Formula, Symmetry, System, Method, Remark, Result
monoclinic IGZO, P2/m, "Pt atom occupying a Ga lattice site (PtGa), Ga and Zn ordered in rows, charge -1, atom: Zn with 5 O at 1.89 to 2.45 Å, 3.7 Å from the defect", r2SCAN ΔSCF, "such values missed their lab check, which had only other elements", ΔEB(Zn 2p) relative to the perfect crystal -0.61 eV; initial-state Zn 2p binding-energy shift with respect to the pristine crystal -0.55 eV; final-state contribution to the Zn 2p core-level shift relative to the perfect crystal -0.06 eV
amorphous oxide with a metal composition of In:Ga:Zn = 1:1:4, -, metal atom (of those within 4 Å) whose 1s level changes most at an O vacancy (charge +2), LAK ΔSCF on r2SCAN geometries, "not checked against measurements; a learned potential made the glass; without the cell's charged background, about 0.2 eV higher per unit of positive charge; some sites include a lasting rearrangement of the glass", "mean shift in Zn 2p core-electron binding energy (ΔCEBE) across the 7 sites whose first coordination shell is 3 O, measured from the Zn average in the defect-free film 0.87 eV; mean shift in Zn 2p core-electron binding energy (ΔCEBE) across the 4 sites whose first coordination shell is 4 O, measured from the Zn average in the defect-free film 0.41 eV"
non-crystalline In-Zn oxide of metal composition In:Zn = 1:3, -, "Zn atom (neighbours O at 1.95, 1.99, 2.03 and 2.11 Å; nearest metal Zn at 2.89 Å; 2.04 Å from the defect) at an O vacancy (charge +2; the missing O was bonded to 1 In and 4 Zn; nearest metals Zn at 2.0 Å, Zn at 2.0 Å, In at 2.3 Å, Zn at 2.8 Å and Zn at 2.9 Å)", r2SCAN ΔSCF, "not checked against measurements; a learned potential made the glass; without the cell's charged background, about 0.2 eV higher per unit of positive charge", Zn 2p XPS binding energy shift vs. the mean over Zn atoms in the defect-free film 0.53 eV
non-crystalline In-Zn oxide of metal composition In:Zn = 1:5, -, "Zn atom (with a share of the trapped electrons; neighbours O at 1.89, 1.92 and 2.05 Å; nearest metal Zn at 2.77 Å; 2.34 Å from the defect) at interstitial H (charge -1; as a hydroxyl; nearest metals Zn at 2.3 Å, Zn at 2.3 Å, In at 2.5 Å, Zn at 2.6 Å and Zn at 2.6 Å)", r2SCAN ΔSCF, "not checked against measurements; a learned potential made the glass; it may ionize in a larger cell; metals trap two of the electrons, and in HSE06 such forms are almost never as stable as charge +1; includes a lasting rearrangement of the glass; without the cell's charged background, about 0.2 eV higher per unit of positive charge", Zn 2p XPS binding energy shift vs. the mean over Zn atoms in the defect-free film -0.41 eV
a-Al2O3/a-InGaZn4O7 stack, -, Zn atom (bonded to 3 O at 1.95 to 2.07 Å; 2.0 Å from the defect's centre; 1.1 Å into the amorphous InGaZn4O7 from the interface) at N on O's site with added H (charge 0; 1.7 Å into the amorphous InGaZn4O7 from the interface) in a stack, r2SCAN ΔSCF on HSE06 geometries, atoms' shifts narrowly missed their lab check; one small model of the interface; a lower structure may be missing, "Zn 2p BE shift (reference: mean peak position inside the amorphous InGaZn4O7, defect absent) 0.26 eV"
non-crystalline Ga-Zn oxide of metal composition Ga:Zn = 2:1, -, "Zn atom (neighbours O at 1.89, 1.91, 2.05 and 2.05 Å; nearest metal Ga at 2.80 Å; 3.63 Å from the defect) at an O vacancy (charge +2; the missing O was bonded to 2 Ga and 2 Zn; nearest metals Ga at 1.8 Å, Zn at 2.3 Å, Zn at 2.6 Å, Ga at 2.6 Å and Zn at 3.0 Å)", HSE06 ΔSCF on r2SCAN geometries, "not checked against measurements; a learned potential made the glass; includes a lasting rearrangement of the glass; without the cell's charged background, about 0.2 eV higher per unit of positive charge", Zn 2p XPS binding energy shift vs. the mean over Zn atoms in the defect-free film 0.65 eV